orthorhombic Ti3TaCN (Imm2) was studied in GGA-PBEsol, where its electronic DOS in a window of about ±0.2 eV centered on the Fermi energy equals 0.424 states/eV per atom, its Voigt–Reuss–Hill shear modulus equals 108.8 GPa, its E_Hill equals 276.1 GPa, its ħω_p (directional average) equals 2.961 eV, its direction-averaged resistivity scaling figure of merit (ρ0λ) equals 19.20 10⁻¹⁶ Ω m² and its Voigt-Reuss-Hill Poisson ratio ν_VRH equals 0.269. Within r²SCAN, monoclinic NbTa3As4 (C2) is found to have a min. optical phonon freq. at Γ (imag. as negative) of 104.5 cm-1.